First-principles data

formula	case	theory	remark	result
otherwise H-covered Si(110)	band of the Si-H stretch of SiH bonded to Ge and two Si (one mode per cell) beside the reacting site before the step PH3(g) → PH2* + H* (at two bonded surface atoms (bare Ge and bare Ge)), 1.3 nm² cell	PBEsol	not checked against measurements; rough, from few k-points	integrated IR absorption intensity per cell, summed over both in-plane polarisations 77 km/mol
α-cristobalite SiO2(101) with 4.9 single silanols per nm²	band of the bend of OH bonded to Si (the 2nd highest in wavenumber of 3 such; one mode per cell) at the reacting site after the step O-H* + Si(nPr)(OMe)3 → O-Si(OMe)3* + C3H8, 1.6 nm² cell	PBEsol	not checked against measurements; the product may have lower forms; rough, from few k-points	integrated IR absorption intensity per cell, summed over both in-plane polarisations 61 km/mol
Ru(0001) + 1/4 ML O (hcp hollows, 2×2)	band of the umbrella of CH3 bonded to N (mixed with the antisymmetric deformation of CH3 bonded to N; 7 modes per cell) at the reacting site after the step Hf(NMe2)4 → Hf(NMe2)3* + NMe2*, 1.0 nm² cell	PBEsol	not checked against measurements; the product may have lower forms	out-of-plane IR intensity per cell 2.3 km/mol
amorphous InGaZnO₄ slab bearing 6.9 OH per square nanometer of surface	band of the O-H stretch of OH bonded to two Zn (mixed with the O-H stretch of OH bonded to Ga and In; one mode per cell) at the reacting site after the step O-H* + O-SiH3* → (O)2SiH2* + H2 (earlier: SiH3(NiPr2) binds at O-H and loses NiPr2 as HNiPr2), 1.2 nm² cell	rev-vdW-DF2	not checked against measurements; one small patch, and a learned potential made the glass; the product may have lower forms	out-of-plane IR intensity per cell 25 km/mol
β-phase Si₃N₄ (0001) surface with areal densities of 6.0 NH₂/nm² and 6.0 NH/nm²	band of the Hf-N stretch of NH2 bonded to Hf (the higher in wavenumber of 2 such; one mode per cell) at the reacting site after the step N-HfCl2(NH2)* + NH3 → N-HfCl(NH2)2* + HCl (earlier: HfCl4 binds at N-H and loses Cl as HCl, then NH3 replaces the grafted group's Cl with NH2, releasing HCl), 1.5 nm² cell	PBEsol	not checked against measurements; the product may have lower forms; less sure, as it couples to atoms that were held	out-of-plane IR intensity per cell 3.1 km/mol
O/Ir(111) at θ = 1/4 ML, fcc hollow sites, (2×2)	band of the skeletal bend at CH bonded to two C and Pt (mixed with the skeletal bend at C bonded to three C and Pt; one mode per cell) at the reacting site after the step Pt(MeCp)Me3 → C9H15Pt* + H* (Pt(MeCp)Me3 dissociates at a C-H bond of the ring's methyl), 1.0 nm² cell	r²SCAN+rVV10	not checked against measurements; the product may have lower forms	out-of-plane IR intensity per cell 4.8 km/mol
clean (110) surface of molybdenum	band of the in-plane vibration of H bonded to three Mo (the lower in wavenumber of 2 such; one mode per cell) at the reacting site before the step C5H5* + H* → CpH (earlier: CpH dissociates at a bond to H), 1.1 nm² cell	rev-vdW-DF2	not checked against measurements	out-of-plane IR intensity per cell 0.1 km/mol
hydroxylated monoclinic HfO2(-111), with 2.3 terminal OH and 2.3 bridging OH per nm²	band of the Hf-O stretch of OH bonded to Hf (one mode per cell) at the reacting site before the step O-H* + SiCl4 → O-SiCl3* + HCl, 1.3 nm² cell	r²SCAN+rVV10	not checked against measurements; less sure, as it couples to atoms that were held	out-of-plane IR intensity per cell 26 km/mol
hydroxylated α-Al2O3(0001), with 15.3 bridging OH per nm²	band of the Al-O stretch of OH bonded to two Al and Hf (mixed with the Al-O stretch of OH bonded to two Al; one mode per cell) at the reacting site after the step O-H* + O-Hf(OH)3* → (O)2Hf(OH)2* + H2O (earlier: HfCl4 binds at O-H and loses Cl as HCl, then H2O replaces the grafted group's Cl with OH, releasing HCl (three times)), 1.4 nm² cell	rev-vdW-DF2	not checked against measurements; the product may have lower forms; less sure, as it couples to atoms that were held	out-of-plane IR intensity per cell 0.1 km/mol